Calculated properties

compound	system	theory	remark	initial-state O 1s binding-energy shift (relative to its element's mean in the defect-free film) [eV]	initial-state O 1s binding-energy shift (relative to the same atom without the defect) [eV]
amorphous In-Ga-Zn-O (In:Ga:Zn = 3:1:1)	O atom (bonded to 3 In; 3.86 Å from the defect) at interstitial H (charge +1; as a hydroxyl; nearest metals In at 2.5 Å, Ga at 2.6 Å, In at 2.7 Å, In at 2.7 Å and In at 2.7 Å)	r2SCAN	not checked against measurements; a learned potential made the glass; without the cell's charged background, about 0.2 eV higher per unit of positive charge; with the core hole its sign may differ	0.09	0.13
amorphous In-Ga-Zn-O (In:Ga:Zn = 1:4:1)	O atom (bonded to 2 In and 1 Ga; 2.70 Å from the defect) at an O vacancy holding two H (charge 0; as two H on metals; the missing O was bonded to 3 Ga; nearest metals Ga at 2.1 Å, Ga at 2.3 Å, Ga at 2.9 Å, Zn at 3.0 Å and Ga at 3.2 Å)	r2SCAN	not checked against measurements; a learned potential made the glass; includes a lasting rearrangement of the glass; with the core hole its sign may differ	-0.02	-0.15
amorphous In-Ga-Zn-O (In:Ga:Zn = 2:3:1)	O atom (bonded to 2 Ga and 1 Zn; 2.82 Å from the defect) at an O vacancy (charge 0; the missing O was bonded to 1 In and 2 Ga; nearest metals Ga at 1.6 Å, In at 1.7 Å, Ga at 2.8 Å, Ga at 3.2 Å and Ga at 3.6 Å)	r2SCAN	not checked against measurements; a learned potential made the glass; includes a lasting rearrangement of the glass; with the core hole its sign may differ	0.20	-0.10
amorphous In-Ga-Zn-O (In:Ga:Zn = 1:2:1)	O atom (bonded to 2 Ga and 2 Zn; 3.94 Å from the defect) at interstitial H (charge -1; as H on metal; nearest metals Ga at 1.6 Å, Zn at 2.1 Å, In at 2.8 Å, Zn at 3.0 Å and Zn at 3.2 Å)	r2SCAN	not checked against measurements; a learned potential made the glass; usually not the lowest form at this charge; without the cell's charged background, about 0.2 eV higher per unit of positive charge; with the core hole its sign may differ	0.13	-0.20